- thermally activated ALD of PtSi using PtCl2(CO)2/SiH2Cl2 cycles on PtSi(011) terminated by silicon (cell edges b < a < c), doses: 10 Pa for 2 s then 100 Pa for 10 s, with 5 s purges: a mean-field microkinetic model on optB88-vdW//rev-vdW-DF2 (worse than guessing on published processes) (remark: this model missed its lab check; growth from the precursor alone may be false; the model has no sink for the precursor's carbon, so any that stays limits growth; some by-products' volatility is assumed; saturation is unsure, as dense layers rebuild the surface; no growth of PtSi, with solid C favoured; that may be false, as this functional puts deposition too far uphill) net Pt growth per cycle (100 °C) 0.00 atoms/nm², net Si growth per cycle (100 °C) 0.00 atoms/nm²